Simulation summary

1. free-standing (110) film of 11 cation layers cut from zinc blende (F-43m) ZnO, indexed on a 4.5 × 4.5 × 4.5 Å cell, bare: one-shot HSE06 on r2SCAN+rVV10 orbitals and geometries (remark: not checked against measurements; the k-mesh can miss a band edge) electron affinity (from the bulk band edge, mean of both faces) 4.79 eV
2. amorphous In-Ga-Zn-O (In:Ga:Zn = 1:3:2), O atom (neighbours Ga at 1.82 Å (which has 4 O), Zn at 1.94 Å (4 O), Ga at 1.97 Å (4 O); 2.6 Å from the defect) at interstitial H (charge -1; as H on metal; nearest metals Ga at 1.6 Å, Zn at 1.8 Å, Ga at 3.0 Å, Ga at 3.3 Å and Zn at 3.4 Å): r2SCAN ΔSCF (remark: not checked against measurements; a learned potential made the glass; usually not the lowest form at this charge; without the cell's charged background, about 0.2 eV higher per unit of positive charge) core-level O 1s binding-energy shift (relative to its element's mean in the defect-free film) -0.17 eV
3. wurtzite Al0.67Sc0.33N with substitutional Ti (8.33% of cations) and substitutional C (8.33% of anions), stress-free, one quasi-random Al28Sc16Ti4C4N44 cell, single domain: r2SCAN+rVV10 (remark: not checked against measurements) elastic constant C11 303 GPa, elastic constant C12 158 GPa, elastic constant C13 136 GPa, elastic constant C33 185 GPa, elastic constant C44 108 GPa
4. gas-phase dissociation SiH3(StBu)⁺ → SiH3 + StBu⁺ (rearranged): ωB97M-V//ωB97X-D3(BJ) (remark: not checked against measurements) dissociation energy at 0 K 1.33 eV
5. the reaction Al(N(CH3)2)(Cp)* → Al(Cp)* + N(CH3)2* on Al-terminated Al3Ta(110): harmonic transition-state theory on r2SCAN+rVV10//rev-vdW-DF2 (remark: the same calculation in rev-vdW-DF2 missed its lab check on barriers) log10 of the forward rate constant in s⁻¹ (200 °C) 1.2, log10 of the forward rate constant in s⁻¹ (300 °C) 3.3, log10 of the forward rate constant in s⁻¹ (400 °C) 4.8, log10 of the backward rate constant in s⁻¹ (300 °C, per site at unit coverages) 7.6
6. Co(0001), with a full layer of H in fcc hollows, butanethiol adsorbed, 0.84 nm² cell: r2SCAN+rVV10 change in the cell's dipole moment on adsorption (positive if its positive end points outward) -0.01 e Å, change in work function on adsorption 0.03 eV, zero-point correction to the adsorption energy 0.01 eV, harmonic entropy of adsorption (250 °C, 1 bar) -163 J/(mol K)
7. the reaction 55/14 Ni2Si(s) + NiCl2(g) → 2/7 Ni31Si12(s) + 1/2 SiCl4(g): RPBE//rev-vdW-DF2 (remark: this method missed its lab check, putting depositions too far uphill) electronic reaction energy -1.92 eV, reaction free energy with each gas at 1 bar (200 °C) -1.41 eV, reaction free energy with each gas at 1 bar (300 °C) -1.31 eV, reaction free energy with each gas at 1 bar (400 °C) -1.21 eV
8. free-standing wz-AlN(0001) (bulk space group P6_3mc, thickness of 6 cation layers), 2×2 cell, with 4 × (Cl⁻ added on the positive face and H⁺ added on the negative face) per 33 Å² cell: r2SCAN+rVV10 (remark: not checked against measurements) change from the bulk in the spacing between cation layers 1 and 2 (counted from the polarization's positive face) 3.7 %, change from the bulk in the spacing between cation layers 2 and 3 (counted from the polarization's positive face) 1.4 %, change from the bulk in the spacing between cation layers 3 and 4 (counted from the polarization's positive face) 1.4 %, change from the bulk in the spacing between cation layers 4 and 5 (counted from the polarization's positive face) 1.4 %, change from the bulk in the spacing between cation layers 5 and 6 (counted from the polarization's positive face) 1.7 %
9. aqueous [Si(C2O4)(OH)3]⁻, trigonal bipyramidal, singlet, ligand bound by 2 carboxyl O; ligand, in any protonation state: oxalate: B3LYP-D4/C-PCM with no outer waters highest harmonic wavenumber 3822 cm-1
10. an isolated pair of neutral F and Zr atoms, lowest electronic state found, relative to the separate atoms: scalar-relativistic ωB97M-V (remark: not checked against measurements) interaction energy (0.45 Å apart) 997.3 eV, interaction energy (0.5 Å apart) 744.8 eV, interaction energy (0.6 Å apart) 424.7 eV, interaction energy (0.7 Å apart) 240.0 eV, interaction energy (0.8 Å apart) 136.0 eV, interaction energy (0.9 Å apart) 78.50 eV
11. amorphous In-Ga-Zn oxide (In:Ga:Zn = 10:1:1), In atom (bonded to 5 O; 3.58 Å from the defect) at interstitial H (charge -1; as a hydroxyl; nearest metals In at 2.6 Å, Ga at 2.6 Å, Ga at 2.8 Å, In at 2.8 Å and In at 3.1 Å): HSE06 on r2SCAN geometries (remark: such values missed their lab check, which had only other elements; a learned potential made the glass; it may ionize in a larger cell; metals trap two of the electrons, and in HSE06 such forms are almost never as stable as charge +1; includes a lasting rearrangement of the glass) quadrupole coupling C_Q of ¹¹⁵In 239 MHz
12. nitrogen-doped Si3Ge (P-4m2) containing 7.5×10²⁰ cm⁻³ of substitutional N_Ge (6.25% of that sublattice), ordered alloy, periodic array of neutral dopants, at the undoped r2SCAN lattice, site symmetry m, no spin-orbit coupling: r²SCAN (remark: not checked against measurements; another form is close in energy, and other methods may prefer it; other states lie between the host-like edges) theoretical change in the band gap on doping (between the host-like band edges) 0.056 eV
13. gas-phase reaction Hf(NEtMe)(OMe)3 → Hf(OMe)3 + NEtMe: a collision-limit estimate on ωB97M(2)//PBE0-D3(BJ) (remark: not checked against measurements) log10 of an upper bound on the high-pressure rate constant in s⁻¹ (200 °C) -20.7, log10 of an upper bound on the high-pressure rate constant in s⁻¹ (300 °C) -13.4, log10 of an upper bound on the high-pressure rate constant in s⁻¹ (400 °C) -8.2
14. low-density a-InGaZnO4 (ρ = 4.75 g/cm³), In atom (neighbours O at 2.05, 2.06, 2.10 and 2.11 Å; nearest metal Zn at 3.07 Å; 2.53 Å from the defect) at an O vacancy (charge +2; the missing O was bonded to 1 In, 1 Ga and 1 Zn; nearest metals Ga at 2.1 Å, In at 2.5 Å, Zn at 2.5 Å, In at 3.3 Å and Ga at 3.4 Å): LAK on r2SCAN geometries (remark: such values missed their lab check, which had only other elements; a learned potential made the glass; the sign means little, as η is near 1) quadrupole coupling C_Q of ¹¹⁵In -364 MHz, field-gradient asymmetry η 0.99
15. clean (0001)-oriented α-Al2O3 surface, I atom (in I3Ti; bonded to Ti, and to Al of the surface; one of 3 alike) of reacted TiI4 (split into I3Ti (on Al and O) and I (on Al)), coverage 0.73 per nm²: r2SCAN+rVV10 (remark: other products may be lower) bond length I-Ti 2.86 Å, bond length I-Al (to the surface) 2.60 Å, height above the adsorbate-free surface's top heavy atom 2.9 Å
16. BaIr2B2 in I4/mmm, r2SCAN structure: r2SCAN + spin-orbit coupling + Boltzmann transport with a constant mean free path (remark: not checked against measurements) transverse orbital magnetoresistance Δρ/ρ (averaged over three axes, with field times mean free path at 100 T nm) 1.0 %, transverse orbital magnetoresistance Δρ/ρ (averaged over three axes, with field times mean free path at 1000 T nm) 43 %, longitudinal orbital magnetoresistance Δρ/ρ (averaged over three axes, with field times mean free path at 100 T nm) 0.30 %, longitudinal orbital magnetoresistance Δρ/ρ (averaged over three axes, with field times mean free path at 1000 T nm) 9.2 %
17. low quartz (silicon(IV) oxide), Si-site Cd, net spin 1 μB at charge -1 and 0 μB at charge -2: HISS (remark: such values missed their lab check) relaxation energy (charge -1, from the geometry of charge -2) 1.29 eV, Huang Rhys factor (charge -1, from the geometry of charge -2) 58, effective phonon energy (charge -1, along the -1/-2 configuration coordinate) 17 meV, relaxation energy (charge -2, from the geometry of charge -1) 1.81 eV, Huang Rhys factor (charge -2, from the geometry of charge -1) 68, effective phonon energy (charge -2, along the -1/-2 configuration coordinate) 22 meV
18. α-AlF3(11-20) slab, reaction Al* + F* + Hhfac(g) → Al(hfac)* + HF(g) at a top Al atom (originally bonded to 5 F), 1.39 nm² cell: HSE06-D3(BJ)//r2SCAN+rVV10 (remark: not checked against measurements) reaction energy of the ligand's uptake -1.12 eV
19. Al0.25Ga0.75N/Si3N4 heterostructure formed on the polar surfaces of Al0.25Ga0.75N, Si atom (bonded to 4 N at 1.65 to 1.85 Å; 5.1 Å into the amorphous Si3N4 from the interface at the metal face (0001) of Al0.25Ga0.75N) in a stack: HSE06 ΔSCF (remark: atoms' shifts narrowly missed their lab check; one small model of the interface; the frozen core made Si's shifts 12% too large in test molecules) core-level Si 2p binding-energy shift (relative to the mean line inside the amorphous Si3N4) 0.31 eV
20. Cu2O in Pn-3m, Li migration by the interstitial mechanism, path: the lowest for long-range travel, charge +1: PBEsol (remark: not checked against measurements) lowest principal value of the saddle's elastic dipole less the ground state's orientation average (positive if it expands the crystal) 1.4 eV, middle principal value of the saddle's elastic dipole less the ground state's orientation average (positive if it expands the crystal) 2.7 eV, highest principal value of the saddle's elastic dipole less the ground state's orientation average (positive if it expands the crystal) 4.9 eV
21. bare TiN(100), RuO4 adsorbed on a full inhibitor layer of 3-hexyne (bound by hexyne → C6H9* + ½ H2; 2.8 per nm²), 1.78 nm² cell, gas at 10 Pa: transition-state theory on optB88-vdW//r2SCAN+rVV10 (remark: not checked against measurements; its electronic state is in doubt; with estimated vibrations) log10 of the equilibrium fractional coverage by the intact molecule, ignoring reactions (250 °C) 0.0
22. Dy2O3 in Ia-3, Sn on Dy's site, on the 8a site with 6 O neighbours at a mean 2.28 Å, with the pure elements as reservoirs: r2SCAN with HSE06 band edges (remark: the guest's 4f shell is frozen; not checked against measurements) formation energy with Fermi level in mid gap 4.88 eV, most stable charge with Fermi level in mid gap 1 e
23. o-hafnium dioxide in Pca21, no. 29, interstitial Mo: HSE06 distance from the Mo atom to its nearest neighbour, O (charge 0) 2.09 Å
24. a-Si3N4 surface bearing 4.3 NH2 groups and 4.3 NH groups per nm², MoO2Cl2 adsorbed on a full inhibitor layer of acetylacetone (enol) (bound by Hacac + NH2* → C5H7O2* + NH3; 3.4 per nm²), 1.16 nm² cell: transition-state theory on r2SCAN+rVV10 (remark: not checked against measurements; one patch of a glass that a learned potential made; the slab has a lower form; with estimated vibrations) Arrhenius activation energy of molecular desorption (400 °C) 0.87 eV, log10 of the prefactor of molecular desorption in s⁻¹ (400 °C) 17.3, log10 of the rate constant of molecular desorption in s⁻¹ (250 °C) 8.9, log10 of the rate constant of molecular desorption in s⁻¹ (400 °C) 10.8, log10 of the rate constant of molecular desorption in s⁻¹ (550 °C) 12.0